crystal  case  functional  remark  result
Hf,C-codoped wurtzite AlN with 8.33% of the cation sites occupied by Hf and 8.33% of the anion sites by C  fully relaxed, single Al44Hf4C4N44 SQS, single domain  DFT-PBEsol  the same calculation in r2SCAN+rVV10 missed its lab check  piezoelectric constant d33 9.7 pm/V; piezoelectric constant d31 -3.6 pm/V; piezoelectric constant d15 -2.4 pm/V; piezoelectric constant d33,f of a clamped film (along c) 7.21 pm/V
wurtzite-type AlN with magnesium substituted on 4.17% and germanium on 4.17% of the cation sites  fully relaxed, single Al44Mg2Ge2N48 SQS, single domain  DFT-HSE06  the same calculation in r2SCAN+rVV10 missed its lab check  piezoelectric constant d33 5.3 pm/V; piezoelectric constant d31 -2.2 pm/V; piezoelectric constant d15 -2.7 pm/V; piezoelectric constant d33,f of a clamped film (along c) 4.03 pm/V
polar orthorhombic (Pca21) ZrO2 with Si on 3.12% of the cation sites and uncompensated vacancies on 1.56% of the O sites  stress-free, one quasi-random Zr31SiO63 cell, single domain, axis 1 the long one and 3 along the polarization as counted from fluorite  DFT-HSE06  not checked against measurements  piezoelectric constant d33 -2.5 pm/V; piezoelectric constant d31 -4.1 pm/V; piezoelectric constant d32 -1.8 pm/V; piezoelectric constant d15 -4.7 pm/V; piezoelectric constant d24 11.5 pm/V; piezoelectric constant d33,f of a clamped film (along c) -4.08 pm/V
HfO2 (polar orthorhombic Pca2₁) doped with Bi on 12.5% of the cation sublattice and charge-balanced by vacancies on 3.12% of O sites  σ = 0, Hf28Bi4O62 SQS (one configuration), monodomain, direction 1 = longest axis, direction 3 = +P defined from the fluorite structure  DFT-r2SCAN  not checked against measurements  piezoelectric constant d33 -1.9 pm/V; piezoelectric constant d31 -6.9 pm/V; piezoelectric constant d32 -1.5 pm/V; piezoelectric constant d15 -8.6 pm/V; piezoelectric constant d24 6.5 pm/V; piezoelectric constant d33,f of a clamped film (along c) -4.13 pm/V
Be-doped wurtzite ZnO with Be on 25% of cation sites  fully relaxed, single Zn36Be12O48 SQS, single domain  DFT-HSE06  the same calculation in r2SCAN+rVV10 missed its lab check; functionals disagree widely  piezoelectric constant d33 5.5 pm/V; piezoelectric constant d33,f of a clamped film (along c) 2.73 pm/V
polar orthorhombic Hf0.5Zr0.5O2 whose cation sites are 3.12% Y and 3.12% Sc, with 1.56% of the O sites vacant to compensate  σ = 0, Hf15Zr15YScO63 SQS (one configuration), monodomain, direction 1 = longest axis, direction 3 = +P defined from the fluorite structure  DFT (LDA)  not checked against measurements  piezoelectric constant d33 -2.8 pm/V; piezoelectric constant d31 -0.5 pm/V; piezoelectric constant d32 -2.3 pm/V; piezoelectric constant d15 -1.3 pm/V; piezoelectric constant d24 8.8 pm/V; piezoelectric constant d33,f of a clamped film (along c) -3.80 pm/V
wurtzite Al0.75Sc0.25N with Ca on 8.33% of the cation sites and Hf on 8.33% of the cation sites  stress-free, one quasi-random Al28Sc12Hf4Ca4N48 cell, single domain  DFT-HSE06  the same calculation in r2SCAN+rVV10 missed its lab check  piezoelectric constant d33 28.3 pm/V; piezoelectric constant d31 -10.4 pm/V; piezoelectric constant d15 -2.7 pm/V; piezoelectric constant d33,f of a clamped film (along c) 14.04 pm/V
wurtzite-type AlN with zinc substituted on 8.33% and germanium on 8.33% of the cation sites  fully relaxed, single Al40Zn4Ge4N48 SQS, single domain  DFT (LDA)  the same calculation in r2SCAN+rVV10 missed its lab check  piezoelectric constant d33 5.5 pm/V; piezoelectric constant d31 -2.4 pm/V; piezoelectric constant d15 -3.4 pm/V; piezoelectric constant d33,f of a clamped film (along c) 4.10 pm/V
HfO2 (polar orthorhombic Pca2₁) doped with Dy on 12.5% of the cation sublattice and charge-balanced by vacancies on 3.12% of O sites  σ = 0, Hf28Dy4O62 SQS (one configuration), monodomain, direction 1 = longest axis, direction 3 = +P defined from the fluorite structure  DFT-PBEsol  not checked against measurements  piezoelectric constant d33 -1.1 pm/V; piezoelectric constant d31 3.1 pm/V; piezoelectric constant d32 -3.5 pm/V; piezoelectric constant d15 5.6 pm/V; piezoelectric constant d24 9.5 pm/V; piezoelectric constant d33,f of a clamped film (along c) -1.41 pm/V
La-doped wurtzite Al0.75Sc0.25N with La on 12.5% of cation sites  fully relaxed, single Al30Sc12La6N48 SQS, single domain  DFT-r2SCAN  the same calculation in r2SCAN+rVV10 missed its lab check  piezoelectric constant d33 17.2 pm/V; piezoelectric constant d31 -7.2 pm/V; piezoelectric constant d15 -5.6 pm/V; piezoelectric constant d33,f of a clamped film (along c) 9.79 pm/V
polar Pca2₁ ZrO2 with cation-site fractions of 3.12% La and 3.12% Nb  σ = 0, Zr30LaNbO64 SQS (one configuration), monodomain, direction 1 = longest axis, direction 3 = +P defined from the fluorite structure  DFT (LDA)  not checked against measurements  piezoelectric constant d33 -4.0 pm/V; piezoelectric constant d31 -1.3 pm/V; piezoelectric constant d32 -2.6 pm/V; piezoelectric constant d15 -2.1 pm/V; piezoelectric constant d24 9.8 pm/V; piezoelectric constant d33,f of a clamped film (along c) -5.44 pm/V
wurtzite GaN with Be on 8.33% of the cation sites and Sn on 8.33% of the cation sites  stress-free, one quasi-random Ga40Be4Sn4N48 cell, single domain  r²SCAN+rVV10  this method missed its lab check  piezoelectric constant d33 2.9 pm/V; piezoelectric constant d31 -1.5 pm/V; piezoelectric constant d15 -3.2 pm/V; piezoelectric constant d33,f of a clamped film (along c) 2.15 pm/V
polar orthorhombic (Pca21) ZrO2 with Si on 6.25% of the cation sites  stress-free, one quasi-random Zr30Si2O64 cell, single domain, axis 1 the long one and 3 along the polarization as counted from fluorite  DFT (LDA)  not checked against measurements; uncertain, as one strain is very soft  piezoelectric constant d33 -3.0 pm/V; piezoelectric constant d31 -1.4 pm/V; piezoelectric constant d32 -2.7 pm/V; piezoelectric constant d15 -3.8 pm/V; piezoelectric constant d24 13.6 pm/V
Gd-doped wurtzite AlN with Gd on 8.33% of cation sites  fully relaxed, single Al44Gd4N48 SQS, single domain  DFT-r2SCAN  the same calculation in r2SCAN+rVV10 missed its lab check  piezoelectric constant d33 6.5 pm/V; piezoelectric constant d31 -2.7 pm/V; piezoelectric constant d15 -3.1 pm/V; piezoelectric constant d33,f of a clamped film (along c) 4.68 pm/V
wurtzite AlN with Be on 4.17% of the cation sites and Hf on 4.17% of the cation sites  stress-free, one quasi-random Al44Be2Hf2N48 cell, single domain  DFT-r2SCAN  the same calculation in r2SCAN+rVV10 missed its lab check  piezoelectric constant d33 6.0 pm/V; piezoelectric constant d31 -2.3 pm/V; piezoelectric constant d15 -2.3 pm/V; piezoelectric constant d33,f of a clamped film (along c) 4.48 pm/V
polar Pca2₁ HfO2 with cation-site fractions of 3.12% Y and 3.12% Ta  σ = 0, Hf30YTaO64 SQS (one configuration), monodomain, direction 1 = longest axis, direction 3 = +P defined from the fluorite structure  DFT (LDA)  not checked against measurements  piezoelectric constant d33 -2.6 pm/V; piezoelectric constant d31 -1.6 pm/V; piezoelectric constant d32 -1.8 pm/V; piezoelectric constant d15 -1.6 pm/V; piezoelectric constant d24 7.6 pm/V; piezoelectric constant d33,f of a clamped film (along c) -3.75 pm/V
wurtzite GaN with Zn on 12.5% of the cation sites and Hf on 12.5% of the cation sites  stress-free, one quasi-random Ga36Zn6Hf6N48 cell, single domain  DFT-HSE06  the same calculation in r2SCAN+rVV10 missed its lab check  piezoelectric constant d33 7.2 pm/V; piezoelectric constant d31 -3.0 pm/V; piezoelectric constant d15 -2.9 pm/V; piezoelectric constant d33,f of a clamped film (along c) 4.93 pm/V
Hf0.5Zr0.5O2 (polar orthorhombic Pca2₁) doped with Cr on 6.25% of the cation sublattice and charge-balanced by vacancies on 1.56% of O sites  σ = 0, Hf15Zr15Cr2O63 SQS (one configuration), monodomain, direction 1 = longest axis, direction 3 = +P defined from the fluorite structure  DFT (LDA)  not checked against measurements  piezoelectric constant d33 -3.6 pm/V; piezoelectric constant d31 -0.4 pm/V; piezoelectric constant d32 -1.9 pm/V; piezoelectric constant d15 -1.1 pm/V; piezoelectric constant d24 7.9 pm/V; piezoelectric constant d33,f of a clamped film (along c) -4.46 pm/V
Gd-doped wurtzite Al0.75Sc0.25N with Gd on 4.17% of cation sites  fully relaxed, single Al34Sc12Gd2N48 SQS, single domain  DFT-PBEsol  the same calculation in r2SCAN+rVV10 missed its lab check  piezoelectric constant d33 18.7 pm/V; piezoelectric constant d31 -7.1 pm/V; piezoelectric constant d15 -3.4 pm/V; piezoelectric constant d33,f of a clamped film (along c) 10.57 pm/V
hexagonal wurtzite Al0.67Sc0.33N having Be on 18.8% of its cation sites and compensating vacancies on 6.25% of its N sites  fully relaxed, single Al23Sc16Be9N45 SQS, single domain  DFT (LDA)  the same calculation in r2SCAN+rVV10 missed its lab check  piezoelectric constant d33 42.6 pm/V; piezoelectric constant d31 -14.7 pm/V; piezoelectric constant d15 -0.8 pm/V; piezoelectric constant d33,f of a clamped film (along c) 19.67 pm/V
wurtzite AlN with Mg on 16.7% of the cation sites and Ge on 16.7% of the cation sites  stress-free, one quasi-random Al32Mg8Ge8N48 cell, single domain  DFT-HSE06  the same calculation in r2SCAN+rVV10 missed its lab check  piezoelectric constant d33 5.2 pm/V; piezoelectric constant d31 -2.2 pm/V; piezoelectric constant d15 -3.0 pm/V; piezoelectric constant d33,f of a clamped film (along c) 3.92 pm/V
ZrO2 (polar orthorhombic Pca2₁) doped with Ca on 6.25% of the cation sublattice and charge-balanced by vacancies on 3.12% of O sites  σ = 0, Zr30Ca2O62 SQS (one configuration), monodomain, direction 1 = longest axis, direction 3 = +P defined from the fluorite structure  DFT-HSE06  not checked against measurements; the polar phase is strongly distorted  piezoelectric constant d33 0.9 pm/V; piezoelectric constant d31 4.9 pm/V; piezoelectric constant d32 -4.7 pm/V; piezoelectric constant d15 2.6 pm/V; piezoelectric constant d24 12.1 pm/V; piezoelectric constant d33,f of a clamped film (along c) 0.58 pm/V
polar orthorhombic ZrO2 (No. 29) with Sr on 6.25% of cation sites, filling adjacent cation planes perpendicular to the b axis one after another, and compensating vacancies on 3.12% of O sites  stress-free Zr30Sr2O62 cell, monodomain, 1 = long axis, 3 = polarization direction with fluorite as the nonpolar reference  DFT (LDA)  not checked against measurements  piezoelectric constant d33 -2.2 pm/V; piezoelectric constant d31 -0.5 pm/V; piezoelectric constant d32 -2.9 pm/V; piezoelectric constant d15 -2.7 pm/V; piezoelectric constant d24 8.3 pm/V; piezoelectric constant d33,f of a clamped film (along c) -3.39 pm/V
wurtzite-type ZnO with lithium substituted on 25% and gallium on 25% of the cation sites  fully relaxed, single Zn24Li12Ga12O48 SQS, single domain  DFT-HSE06  the same calculation in r2SCAN+rVV10 missed its lab check  piezoelectric constant d33 10.4 pm/V; piezoelectric constant d31 -4.7 pm/V; piezoelectric constant d15 -9.6 pm/V; piezoelectric constant d33,f of a clamped film (along c) 6.53 pm/V